formula  space group  theory  energy gain of the FM state over the most stable alternative spin configuration [meV per magnetic atom]
ScIn  P4/mmm, no. 123  DFT (r2SCAN)  -50
MnFeGa  P63/mmc  DFT (r2SCAN)  29.5